First-principles data

Task: estimate the LAK on r2SCAN geometries result for P-doped 4H-SiC (P6₃mc, 1.0×10²¹ cm⁻³, 2.08% of Si sites substituted) (periodic neutral impurity centers of 3m symmetry, pseudo-cubic site with a first shell of 4 C, pristine r2SCAN lattice vectors, non-SOC calculation) (remark: the same calculation in HSE06 missed its lab check; another form is close in energy, and other methods may prefer it).
Answer: calculated bandgap shift of the undoped host with the same number of added electrons and a uniform compensating background -0.025 eV, optical effective mass of the undoped host with the same number of electrons added in a jellium background 0.441 m_e and bare plasma frequency ωp of the dopant-free host with equally many electrons in jellium 1.77 eV

Task: estimate the TASK on r2SCAN geometries result for the F-43m InAs host with silicon incorporated at 3.12% of the indium lattice positions (5.6×10²⁰ cm⁻³) (neutral dopants in a periodic supercell, lattice constants fixed at the undoped r2SCAN+rVV10 values, without SOC) (remark: the same calculation in HSE06 missed its lab check).
Answer: calculated bandgap shift of the undoped host with the same number of added electrons and a uniform compensating background -0.019 eV

Q: What does r2SCAN on r2SCAN+rVV10 geometries give for 2H-phase MoSe2 (P63/mmc) with 3.12% Nb-for-Mo substitution (dopant concentration 5.0×10²⁰ cm⁻³) (layered crystal in bulk form, neutral dopant superlattice, r2SCAN+rVV10 cell parameters of the undoped host, SOC excluded) (remark: the same calculation in HSE06 missed its lab check)?
A: The calculated hole-induced band gap change in the pristine host (jellium model, equal carrier density) is 0.007 eV.

Q: What does TASK on r2SCAN geometries give for InGaZnO4 (R3m) with Sn on 11.1% of the In sites (1.4×10²¹ cm⁻³) (crystal with Ga and Zn in separate layers, periodic array of neutral dopants, at the undoped r2SCAN lattice, no spin-orbit coupling) (remark: the same calculation in HSE06 missed its lab check)?
A: The calculated bandgap shift of the undoped host with the same number of added electrons and a uniform compensating background is -0.034 eV, the absorption-edge upshift ΔE (undoped host + jellium, same electron concentration n) is 1.243 eV, the optical effective mass of the undoped host with the same number of electrons added in a jellium background is 0.473 m_e and the bare plasma frequency ωp of the dopant-free host with equally many electrons in jellium is 1.99 eV.